zb-Al0.75Sc0.25N:Zn,Zr with Zn on 2.08% and Zr on 2.08% of cation sites, relaxed lattice parameters and positions (zero stress), one Al34Sc12ZrZnN48 SQS, no configurational averaging by r2SCAN+rVV10 (remark: not checked against measurements) → lattice constant a 4.507 Å
Zn-doped zinc-blende BeO (25% of cations replaced), relaxed lattice parameters and positions (zero stress), one Be36Zn12O48 SQS, no configurational averaging by DFT-PBEsol (remark: not checked against measurements) → lattice constant a 3.987 Å
polar orthorhombic (Pca21) Hf0.5Zr0.5O2 with Sc on 6.25% of the cation sites and Cl on 3.12% of the anion sites, relaxed lattice parameters and positions (zero stress), one Hf15Zr15Sc2O62Cl2 SQS, no configurational averaging by DFT (LDA) (remark: not checked against measurements) → lattice constant a 5.222 Å, lattice constant b 5.020 Å, lattice constant c 5.034 Å
polar orthorhombic (Pca21) ZrO2 with Y on 3.12% of the cation sites, Gd on 3.12% of the cation sites and compensating vacancies on 1.56% of the O sites, stress-free, one quasi-random Zr30YGdO63 cell by DFT (LDA) (remark: not checked against measurements) → lattice constant a 5.223 Å, lattice constant b 5.032 Å, lattice constant c 5.061 Å
layered hexagonal Al0.67Sc0.33N doped with 16.7 cat% Y, held flat, lattice-matched in plane to wurtzite (0001), biaxially strained by 0%, one SQS supercell (Al24Sc16Y8N48) by r2SCAN+rVV10 (remark: not checked against measurements) → lattice constant a 3.404 Å, lattice constant c 4.639 Å
zinc selenide (ZnSe) (F-43m) by DFT-PBEsol → lattice constant a 5.637 Å [measured: a = 5.667 Å (cubic)]
Hf0.75Zr0.25O2:Ti (Pca2₁, Ti on 3.12% of cation sites), relaxed lattice parameters and positions (zero stress), one Hf23Zr8TiO64 SQS, no configurational averaging by DFT-r2SCAN (remark: not checked against measurements) → lattice constant a 5.254 Å, lattice constant b 5.031 Å, lattice constant c 5.062 Å
rock-salt CaO with 2 Zn for Ca in 16 formula units, one quasi-random cell, stress-free, space group Fmm2, pseudocubic axes a ≤ b ≤ c by DFT-PBEsol (remark: not checked against measurements) → lattice constant a 4.702 Å, lattice constant b 4.710 Å, lattice constant c 4.710 Å, volume per formula unit 26.08 Å³, largest deviation of a cell angle from 90° 0.1 degrees
rocksalt AlN co-doped with 8.33% Si on the cation sublattice and 8.33% C on the anion sublattice, relaxed lattice parameters and positions (zero stress), one Al44Si4C4N44 SQS, no configurational averaging by DFT-r2SCAN (remark: not checked against measurements) → lattice constant a 4.042 Å
zinc blende GaN with Sr on 4.17% of the cation sites and Si on 4.17% of the cation sites, stress-free, one quasi-random Ga44Sr2Si2N48 cell by DFT (LDA) (remark: not checked against measurements) → lattice constant a 4.483 Å
180° domain wall on (010) in polar orthorhombic (Pca21) Hf0.806Ce0.194O2, tetragonal mode unchanged in sign across the wall, no offset between polar layers, one random occupation of a 216-site cell by r2SCAN+rVV10 → lattice constant a (of a single domain) 5.291 Å, lattice constant b (of a single domain) 5.107 Å, lattice constant c (of a single domain) 5.140 Å
AlN:Ca,Zr (16.7 and 16.7 cat%, respectively), layered hexagonal structure with the layers fixed flat, lattice-matched in plane to wurtzite (0001), biaxially strained by -1%, one SQS supercell (Al32Ca8Zr8N48) by r2SCAN+rVV10 (remark: not checked against measurements) → lattice constant a 3.273 Å, lattice constant c 4.752 Å
perovskite BaTiO3 with 6 Y for Ba and 6 Al for Ti in 8 formula units, one quasi-random cell, stress-free, space group Cc, pseudocubic axes a ≤ b ≤ c by DFT (LDA) (remark: not checked against measurements) → lattice constant a 3.723 Å, lattice constant b 3.745 Å, lattice constant c 3.745 Å, volume per formula unit 52.22 Å³
AlN:Ga,Y (8.33 and 8.33 cat%, respectively), layered hexagonal structure with the layers fixed flat, relaxed lattice parameters and positions (zero stress), one Al40Ga4Y4N48 SQS, no configurational averaging by DFT (LDA) (remark: not checked against measurements) → lattice constant a 3.341 Å, lattice constant c 4.225 Å
cubic rocksalt (B1) GaN with zinc and tungsten substituting 12.5% and 4.17% of the cations, respectively, relaxed lattice parameters and positions (zero stress), one Ga40Zn6W2N48 SQS, no configurational averaging by DFT-r2SCAN (remark: not checked against measurements) → lattice constant a 4.251 Å
polar Pca2₁ phase of Hf0.5Zr0.5O2 with 9.38 cat.% Sc and 9.38 cat.% V, relaxed lattice parameters and positions (zero stress), one Hf13Zr13Sc3V3O64 SQS, no configurational averaging by r2SCAN+rVV10 (remark: not checked against measurements) → lattice constant a 5.275 Å, lattice constant b 5.004 Å, lattice constant c 5.050 Å
cubic rocksalt (B1) Zn0.67Mg0.33O doped with aluminum on 8.33% of the cation sites, charge-balanced by vacancies on 4.17% of the cation sites, relaxed lattice parameters and positions (zero stress), one Zn26Mg16Al4O48 SQS, no configurational averaging by DFT-r2SCAN (remark: not checked against measurements) → lattice constant a 4.219 Å
cubic rocksalt (B1) AlN with gallium and gadolinium substituting 4.17% and 4.17% of the cations, respectively, relaxed lattice parameters and positions (zero stress), one Al44Ga2Gd2N48 SQS, no configurational averaging by DFT-PBEsol (remark: not checked against measurements) → lattice constant a 4.109 Å
ZnO:Na,Y (16.7 and 16.7 cat%, respectively), layered hexagonal structure with the layers fixed flat, relaxed lattice parameters and positions (zero stress), one Zn32Na8Y8O48 SQS, no configurational averaging by DFT-r2SCAN (remark: not checked against measurements) → lattice constant a 3.555 Å, lattice constant c 4.569 Å
zb-GaN:Ca,Ge with Ca on 25% and Ge on 25% of cation sites, relaxed lattice parameters and positions (zero stress), one Ga24Ca12Ge12N48 SQS, no configurational averaging by DFT (LDA) (remark: not checked against measurements) → lattice constant a 4.618 Å
Hf0.5Zr0.5O2 (polar orthorhombic Pca2₁) doped with Tb on 6.25% of the cation sublattice and charge-balanced by vacancies on 1.56% of O sites, relaxed lattice parameters and positions (zero stress), one Hf15Zr15Tb2O63 SQS, no configurational averaging by DFT-PBEsol (remark: not checked against measurements) → lattice constant a 5.258 Å, lattice constant b 5.052 Å, lattice constant c 5.086 Å
MgO/CaO superlattice (rock salt, (111) orientation), period of 3 + 1 cation planes, relaxed to zero stress, R-3m, pseudocubic frame with a ≤ b ≤ c by r2SCAN+rVV10 (remark: not checked against measurements) → lattice constant a 4.342 Å, lattice constant b 4.342 Å, lattice constant c 4.342 Å, volume per formula unit 20.47 Å³, largest deviation of a cell angle from 90° 0.2 degrees
perovskite BaTiO3 with 2 Ca for Ba and 2 Hf for Ti in 8 formula units, one quasi-random cell, stress-free, space group Cm, pseudocubic axes a ≤ b ≤ c by r2SCAN+rVV10 (remark: not checked against measurements) → lattice constant a 3.987 Å, lattice constant b 3.987 Å, lattice constant c 4.103 Å, volume per formula unit 65.21 Å³, mean bond angle at the anions that join octahedra 172.0 degrees, largest deviation of a cell angle from 90° 0.3 degrees
cubic rocksalt (B1) Al0.67Sc0.33N with zinc and silicon substituting 8.33% and 8.33% of the cations, respectively, relaxed lattice parameters and positions (zero stress), one Al24Sc16Si4Zn4N48 SQS, no configurational averaging by DFT-r2SCAN (remark: not checked against measurements) → lattice constant a 4.231 Å
Ruddlesden-Popper form of Sr4Sn3O10, P21/c space group, no applied stress, a ≤ b in the frame of the ideal RP cell by r2SCAN+rVV10 (remark: the Ruddlesden-Popper cell can't hold tilts that may lower it) → lattice constant a 4.045 Å, lattice constant b 4.045 Å, lattice constant c 28.727 Å, volume per formula unit 235.02 Å³
cubic rocksalt (B1) GaN with lithium and zirconium substituting 12.5% and 25% of the cations, respectively, relaxed lattice parameters and positions (zero stress), one Ga30Zr12Li6N48 SQS, no configurational averaging by DFT-PBEsol (remark: not checked against measurements) → lattice constant a 4.403 Å
zb-AlN:Ga,La with Ga on 12.5% and La on 12.5% of cation sites, relaxed lattice parameters and positions (zero stress), one Al36Ga6La6N48 SQS, no configurational averaging by DFT-r2SCAN (remark: not checked against measurements) → lattice constant a 4.532 Å
a (111) superlattice of rock-salt MgO and ZnO, 3 and 1 cation planes in turn, stress-free, space group R-3m, pseudocubic axes a ≤ b ≤ c by DFT-PBEsol (remark: not checked against measurements) → lattice constant a 4.225 Å, lattice constant b 4.225 Å, lattice constant c 4.225 Å, volume per formula unit 18.86 Å³, largest deviation of a cell angle from 90° 0.1 degrees